{"compound": "NaYTl2Cl6(11-20) slab", "space_group": "R-3", "system": "7.5 Å film", "method": "DFT-HSE06", "mean distance to the closest neighbouring atom [Å]": 2.662, "geometric slab thickness excluding atomic radii [Å]": 7.005, "closest atom–atom distance [Å]": 2.513}
{"compound": "TiRhCu2(1 0 0) slab", "space_group": "I4/mmm", "system": "7.1 Å film", "method": "DFT-r2SCAN", "surface energy σ [J m-2]": 2.22}
{"compound": "TaSn3S7Se", "space_group": "P3m1", "system": "Nb on the Ta site, 1 in 4", "method": "r2SCAN+D3(BJ)", "density of electronic states g(E) within roughly 0.4 eV on either side of the Fermi level [states/eV per atom]": 0.184}
{"compound": "La4GeAs2", "space_group": "I-42d", "system": "P on the As site, 1 in 8", "method": "DFT-PBEsol", "substitution energy [eV]": -0.04}
{"compound": "MgZn6O7", "space_group": "Imm2", "system": "neutral Zn vacancy (site 2 of 3), 28-atom cell", "method": "optB88-vdW", "computed largest Eg near the Fermi energy [eV]": 1.142, "computed highest occupied to lowest unoccupied eigenvalue gap [eV]": 0.000}
{"compound": "Ti4VIr3(1 0 0) slab", "space_group": "I4/mmm", "system": "10.8 Å film", "method": "DFT-r2SCAN", "density of electronic states g(E) within roughly 0.2 eV on either side of the Fermi level [states/eV per atom]": 0.602, "DOS spin polarization near EF [%]": -29.56, "highest spin moment of any atom [Bohr magnetons]": 2.537}
{"compound": "NaAuI4O12", "space_group": "P1", "system": "Zr on the I site (site 2 of 4), 1 in 8", "method": "DFT-PBEsol", "total spin moment per cell [Bohr magnetons]": 1, "highest spin moment of any atom [Bohr magnetons]": 0.236}
{"compound": "CdZn4Te5", "space_group": "Cm", "method": "bond-order (force field)", "lowest optical-branch frequency at the BZ center (negative for an imaginary mode) [cm^-1]": 62.60}